formula; space group; functional; volume [Å^3/atom]
AgBSe₂; C2/m, no. 12; HISS; 20.6